* NaTl3In2Br6 [C2/m]: r²SCAN+rVV10 mean Bader charge on sodium atoms 0.88 e, mean Bader charge on thallium atoms 0.66 e, mean Bader charge on indium atoms 0.72 e, mean Bader charge on bromine atoms -0.72 e